K2TaH7 (C2/c, #15); DFT-r2SCAN; electron DOS effective mass: 8.8 m₀; effective conduction band density of states (300 K): 6.6e+20 per cm³; energy offset of the second conduction band from the first: 0.00 eV; effective mass of holes: 1.7 m₀; effective hole mass for density of states calculations: 3.1 m₀; valence band effective density of states N_v at 300 K: 1.4e+20 per cm³
Rb2Ga2P2S9 (Pmn21); r2SCAN+rVV10; electron DOS effective mass: 3.3 m₀; effective conduction band density of states (300 K): 1.5e+20 per cm³; energy offset of the second conduction band from the first: 0.00 eV; effective mass of holes: 3.1 m₀; effective hole mass for density of states calculations: 4.4 m₀; valence band effective density of states N_v at 300 K: 2.3e+20 per cm³
BaCuOsO6 (C2); DFT-r2SCAN; electron DOS effective mass: 8.2 m₀; effective conduction band density of states (300 K): 5.9e+20 per cm³; energy of the next same-spin conduction band above the lowest conduction band: 0.01 eV; effective mass of holes: 3.3 m₀; effective hole mass for density of states calculations: 3.7 m₀; valence band effective density of states N_v at 300 K: 1.8e+20 per cm³
BaSnN2 (I-42d); DFT-r2SCAN; electron DOS effective mass: 0.33 m₀; effective conduction band density of states (300 K): 4.7e+18 per cm³; energy offset of the second conduction band from the first: 1.37 eV; effective mass of holes: 1.6 m₀; effective hole mass for density of states calculations: 4.0 m₀; valence band effective density of states N_v at 300 K: 2e+20 per cm³
Zn2In2S5 (R3m, #160); r2SCAN+rVV10; electron DOS effective mass: 0.17 m₀; effective conduction band density of states (300 K): 1.8e+18 per cm³; energy offset of the second conduction band from the first: 0.94 eV; effective mass of holes: 0.88 m₀; effective hole mass for density of states calculations: 2.2 m₀; valence band effective density of states N_v at 300 K: 8.1e+19 per cm³
Ca4PdN2 (Cmcm, #63); DFT-r2SCAN; electron DOS effective mass: 1.2 m₀; effective conduction band density of states (300 K): 3.2e+19 per cm³; energy offset of the second conduction band from the first: 0.01 eV; effective mass of holes: 0.57 m₀; effective hole mass for density of states calculations: 3.5 m₀; valence band effective density of states N_v at 300 K: 1.6e+20 per cm³
tin(IV) pyrophosphate (SnP2O7) (P2_1/c, #14); DFT-r2SCAN; electron DOS effective mass: 0.68 m₀; effective conduction band density of states (300 K): 1.4e+19 per cm³; energy offset of the second conduction band from the first: 0.54 eV; effective mass of holes: 7.2 m₀; effective hole mass for density of states calculations: 8.4 m₀; valence band effective density of states N_v at 300 K: 6.1e+20 per cm³
SrNi(SO4)2 (R-3); r2SCAN+U; electron DOS effective mass: 31 m₀; effective conduction band density of states (300 K): 4.2e+21 per cm³; energy of the next same-spin conduction band above the lowest conduction band: 0.00 eV; separation between E_c↑ and E_c↓: 1.87 eV; effective mass of holes: 3.3 m₀; effective hole mass for density of states calculations: 7.1 m₀